| crystal | case | functional | result |
|---|---|---|---|
| transition state for the gas-phase silylation reaction SiF<sub>4</sub> + SiH<sub>2</sub>Cl<sub>2</sub> → SiHCl<sub>2</sub>SiF<sub>3</sub> + HF | singlet pathway | ωB97X-D3(BJ) | length of the Si-F bond being cleaved 1.87 Å; Mayer bond order (MBO) of the Si–F bond being broken 0.61; length of the H-Si bond being cleaved 1.86 Å; Mayer bond order (MBO) of the H–Si bond being broken 0.31; silicon–silicon separation in the developing bond 2.56 Å; Si-Si Mayer bond order (forming bond) 0.59 |
| product complex for the gas-phase ligand-exchange reaction MoF<sub>5</sub> + SiH<sub>2</sub>Cl<sub>2</sub> → MoHF<sub>4</sub> + SiHCl<sub>2</sub>F | multiplicity = 2 | ωB97X-D3(BJ) | r(Si–F) for the bond made in the reaction 1.61 Å; Mayer bond order of the Si–F bond formed in the reaction 0.99 |
| reactant adduct in the vapor-phase ligand-exchange step WOF<sub>4</sub> + SiH<sub>2</sub>I<sub>2</sub> → WOF<sub>3</sub>I + SiH<sub>2</sub>FI | multiplicity = 1 | ωB97X-D3(BJ) | r(Si–F) for the bond made in the reaction 3.00 Å; Mayer bond order of the Si–F bond formed in the reaction 0.02 |
| the transition state of the gas-phase ligand exchange SiH2F2 + SiH4 → SiH3F + SiH3F | singlet path | ωB97X-D3(BJ) | length of the Si-F bond being cleaved 1.86 Å; Mayer bond order (MBO) of the Si–F bond being broken 0.55; length of the Si-H bond being cleaved 1.64 Å; Mayer bond order (MBO) of the Si–H bond being broken 0.49; Si-H distance (forming bond) 1.63 Å; Mayer bond order (MBO) of the Si–H bond being formed 0.47 |
| transition state of the gas-phase ligand exchange GaF3 + Si(CH3)3(N(CH3)2) → Ga(N(CH3)2)F2 + SiF(CH3)3 | singlet pathway | ωB97X-D3(BJ) | Si-F distance (forming bond) 1.84 Å; Mayer bond order (MBO) of the Si–F bond being formed 0.59 |
| activated complex through which ReF<sub>6</sub> and SiH(CH<sub>3</sub>)<sub>3</sub> exchange ligands in the gas phase to form ReHF<sub>5</sub> and SiF(CH<sub>3</sub>)<sub>3</sub> | doublet-state reaction | ωB97X-D3(BJ) | Si-F distance (forming bond) 2.18 Å; Mayer bond order (MBO) of the Si–F bond being formed 0.26 |
| second transition state in the aqueous cleavage of the Si-F bond of Si(SiH3)3-F (a cluster model of silicon after a halogen's etch) by water | 4 further explicit waters, in pure water, associative path; at this point: H transfer | B3LYP-D4/C-PCM | d(Si–F) for the bond to the leaving group 1.819 Å; magnitude of the imaginary frequency ν‡ 593 cm^-1 |